Simulation summary

Within PBEsol, lead zirconate titanate 50/50 (No. 99) is found to have a direction-averaged hole mass m_h (harmonic mean) of 0.511 m₀.
Ga₂AlN₃ (No. 156) ((0001) biaxial strain, ε = +3%) was studied in r²SCAN, where its direction-averaged hole mass m_h (harmonic mean) equals 0.484 m₀.
InAl₅Sb₆ (No. 157) ((101̄0) biaxial strain, ε = -1.2%) was studied in GLLB-SC, where its direction-averaged hole mass m_h (harmonic mean) equals 0.233 m₀.
half-Heusler ZrCoAs was studied in WC, where its direction-averaged hole mass m_h (harmonic mean) equals 1.193 m₀, its VRH shear modulus G equals 88.51 GPa, its Young's modulus E in the Hill approximation equals 225.6 GPa, its single-crystal elastic constant C11 equals 296.8 GPa and its single-crystal elastic constant C12 equals 101.8 GPa.
Within PBEsol+D3(BJ), Ga₂AlAs₃ (No. 156) ((0001) biaxial strain, ε = +1.2%) is found to have a direction-averaged hole mass m_h (harmonic mean) of 0.140 m₀.
Within PBEsol+D3, B₄PSb₃ (No. 38) is found to have a direction-averaged hole mass m_h (harmonic mean) of 0.223 m₀.
Sc₂Ge₂S₅ (No. 164) was studied in vdW-DF-cx, where its direction-averaged hole mass m_h (harmonic mean) equals 0.496 m₀.
K4ZnP2 (C2221) (+1.5% biaxial strain in the (001) plane) was studied in RPBE (remark: doubtful), where its direction-averaged hole mass m_h (harmonic mean) equals 1.521 m₀.
indium gallium zinc oxide (No. 160) (ε_[0001] = -3.6%, uniaxial) was studied in PBEsol (remark: doubtful: the differences between the cells may be largely numerical noise or rounding), where its direction-averaged hole mass m_h (harmonic mean) equals 1.062 m₀.
Within PBEsol, Rb₂Pd₃Te₄ (No. 70) is found to have a direction-averaged hole mass m_h (harmonic mean) of 0.638 m₀.
Within GFN1-xTB (tight binding), h-boron nitride (strained +3.6% in shear between [11̄00] and [112̄0]) (remark: doubtful) is found to have a direction-averaged hole mass m_h (harmonic mean) of 1.254 m₀.
ordered Hf₀.₅Zr₀.₅O₂ (No. 166) was studied in PBEsol, where its direction-averaged hole mass m_h (harmonic mean) equals 0.708 m₀.